First-principles data

| formula | symmetry | case | method | remark | result |
|---|---|---|---|---|---|
| clean (-111) surface of monoclinic HfO2 | - | one impact of a neutral 50 eV Ar atom, incident at 75° from the normal, on a line that passes 0.52 Å from O at the top and 1.84 Å from Hf 0.9 Å below the top, slab at 0 K | RPBE on r2SCAN geometries | not checked against measurements; one trajectory, not a mean; too near zero to tell its sign | lasting energy change (of the relaxed slab and whatever left it, at rest, over the untouched slab and the free projectile) -0.03 eV |
| cubic indium phosphide InP | F-43m, no. 216 | recoiling P atom, primary knock-on atom with 4 bonds to In, directed along [0.17 -1 0.01], 48° from head-on with a bonded neighbor, aimed 1.7 Å wide of the In atom 4.6 Å ahead, 144-atom system at 0 K | r2SCAN molecular dynamics | - | farthest excursion of the struck atom (after a recoil of 6.91 eV) 1.78 Å; farthest excursion of the struck atom (after a recoil of 8.29 eV) 2.32 Å; farthest excursion of the struck atom (after a recoil of 9.95 eV) 2.85 Å; farthest excursion of the struck atom (after a recoil of 11.9 eV) 3.20 Å; farthest excursion of the struck atom (after a recoil of 14.3 eV) 4.67 Å; farthest excursion of the struck atom (after a recoil of 15.7 eV) 6.09 Å |
| gas-phase dissociation CrO2(OEt)2⁻ → CrO(OEt)2⁻ + O | - | - | ωB97M-V//ωB97X-D3(BJ) | not checked against measurements; the double hybrid and the other functionals disagree | dissociation energy at 0 K 5.10 eV |
| gas-phase abstraction Ru(cymene)(tmm) + F → Ru(cyclo[C(C(CH3)2)CHCHC(CH3)CHCH])(tmm) + HF | - | cymene: p-cymene, tmm: trimethylenemethane | transition-state theory with Eckart tunneling on ωB97M-V//ωB97X-D3(BJ) | not checked against measurements; in ωB97M-V at 300 °C it's limited by collisions, so only an upper bound; overstated, as the saddle lies below the reactants | log10 of the reaction probability per collision (100 °C, high-pressure limit) 0.0; log10 of the reaction probability per collision (200 °C, high-pressure limit) 0.0; log10 of the reaction probability per collision (300 °C, high-pressure limit) 0.0; log10 of the reaction probability per collision (400 °C, high-pressure limit) 0.0 |